Crystal, Space group, System, Theory, Result
NiWMoAl, #216, -, SevenNet-l3i5 (machine-learned potential), lowest zone-centre optic mode frequency (negative when imaginary) 69.69 cm^-1
ScInAlN3, #156, +3% uniaxial strain along [0001], DFT-PBEsol, bulk modulus B 195 GPa